Computed values

At the rVV10 level, C6H8Cl2N2Pd [P2/c] (+2% biaxial strain in the (010) plane) shows a total energy per atom referenced to zero strain of 1.065 meV per atom and an average in-plane stress (tensile positive) of 0.701 GPa.
At the DFT (PBEsol) level, Co2Ni3Pd3 [P2/m] (-1% uniaxial strain along [010]) shows a calculated Eg of 0.00 eV.